Computed values

HfZrSeSTe2, sheet | WC | work function 4.98 eV
chromium diselenide, 2D form, uniaxial strain ε_yy = +4%, y in-plane and ⊥ shortest lattice vector | DFT-LDA | work function 5.73 eV
Sn2Pt2S4Te3Se, sheet | GGA-PBEsol (remark: doubtful) | work function 4.68 eV
Nb2SnMoS8, 2D form, +1.6% uniaxial strain along the shortest lattice vector | GGA-PBEsol | work function 5.99 eV